The Sn(Co) defect in CoTa2 in I4/mcm (1 in every 8 substituted) was studied in PET-OMat-S (machine-learned potential), where its substitution energy equals 1.70 eV.
Within GGA-PBEsol, the Se(P) defect in Sc6P2Te3S in P-1 (1 in every 6 substituted) is found to have a substitution energy of -0.07 eV.
Within r²SCAN, the Pb(Cr) defect (4-fold site) in Cr23C6 in Fm-3m (1 in every 23 substituted) is found to have a substitution energy of 2.10 eV.
Within vdW-DF2, Zr substituting for V in VNbCSn in P-3m1 (1 in 8) (remark: doubtful: it includes the strain energy of another functional's geometry) is found to have a substitution energy of -0.70 eV.
The As(P) defect in monazite-type bismuth orthophosphate (1 in every 4 substituted) was studied in r²SCAN+rVV10, where its substitution energy equals 4.05 eV.
Within r²SCAN+SOC, C substituting for B in PdNi2B in Cmcm (1 in 6) (remark: doubtful: it includes the strain energy of another functional's geometry) is found to have a substitution energy of 1.74 eV.
Within r²SCAN+rVV10, the Cs(K) defect (12-fold site) in CrK3O8 in I-42m (1 in every 6 substituted) is found to have a substitution energy of 0.27 eV.
Within AM05, the Sb(Ge) defect in Co7Zr4Ge6 in Im-3m (1 in every 12 substituted) (remark: doubtful: it includes the strain energy of another functional's geometry) is found to have a substitution energy of 1.06 eV.
Within r²SCAN+D3(BJ), the Ir(In) defect (6-fold site) in In3Se4 in R-3m (1 in every 12 substituted) (remark: doubtful) is found to have a substitution energy of 1.37 eV.
Within MS-B86bl, the Ir(Sn) defect in SnCu3 in P6_3/mmc (1 in every 6 substituted) (remark: doubtful: it includes the strain energy of another functional's geometry) is found to have a substitution energy of 1.00 eV.
Within GGA-PBEsol, the Ga(Al) defect (3-fold site) in Al5RhLa in P4/mmm (1 in every 20 substituted) is found to have a substitution energy of 0.00 eV.
The Al(Zn) defect in ZnRh4Hf2Sc in R-3m (1 in every 4 substituted) was studied in r²SCAN+D3(BJ)-ATM, where its substitution energy equals -0.64 eV.
Within AM05, Hf substituting for Zr in Sc2ZrS3 in P63/mmc (1 in 6) (remark: doubtful: it includes the strain energy of another functional's geometry) is found to have a substitution energy of 0.41 eV.
Within r²SCAN+rVV10, the Ga(Ge) defect (site 1 of 2) in CdAg4Ge2S7 in Cc (1 in every 4 substituted) is found to have a substitution energy of -0.21 eV.
Within HSE, the S(As) defect (next to 4 Ga) in Ga2InP2As in Pmm2 (1 in every 4 substituted) (remark: doubtful: it includes the strain energy of another functional's geometry) is found to have a substitution energy of 0.82 eV.
The Fe(Ni) defect (site 3 of 3) in Ni5Mo in Cmmm (1 in every 30 substituted) was studied in r²SCAN, where its substitution energy equals 0.19 eV.
The Ga(C) defect (site 1 of 3) in Cu2C3S3 in P-1 (1 in every 12 substituted) was studied in GGA-PBEsol, where its substitution energy equals 1.26 eV.
The Sn(In) defect in In2Hg2Sr in I4/mmm (1 in every 10 substituted) was studied in r²SCAN, where its substitution energy equals 0.22 eV.
The In(Sn) defect in SnPb3Zr5 in P6_3/mcm (1 in every 4 substituted) was studied in r²SCAN, where its substitution energy equals 0.39 eV.
The Ir(Ru) defect in RuY3Mg7 in P6_3/mmc (1 in every 4 substituted) was studied in r²SCAN, where its substitution energy equals -1.14 eV.
V substituting for Hf in SrHfO3 in R-3c (1 in 6) was studied in MS-PBEl (remark: doubtful: it includes the strain energy of another functional's geometry), where its substitution energy equals 3.50 eV.
The Au(Cd) defect in Zn3CdS2Se2 in Cm (1 in every 4 substituted) was studied in r²SCAN+rVV10+SOC (remark: doubtful: it includes the strain energy of another functional's geometry), where its substitution energy equals 2.56 eV.
The Lu(Ca) defect in calcium wolframate (CaWO4) in C2/c (1 in every 4 substituted) was studied in HSE, where its substitution energy equals 0.31 eV.
Within LAK, the O(N) defect (site 3 of 4) in In6N4PAs in P3m1 (1 in every 12 substituted) (remark: doubtful: it includes the strain energy of another functional's geometry) is found to have a substitution energy of -2.67 eV.